First-principles data

| crystal | case | method | remark | Fermi level above the 4H-SiC VBM at which charge states +1 and 0 have equal formation energy [eV] | Fermi level above the 4H-SiC VBM at which charge states 0 and -1 have equal formation energy [eV] |
|---|---|---|---|---|---|
| a Si dangling bond (backed by two C and one N) near the interface of nitrided SiO2 on 4H-SiC(11-20) | 0.7 Å into the 4H-SiC from interface 2 | r²SCAN | one site in one model; the same calculation in HSE06 failed its lab check | 0.93 | 2.37 |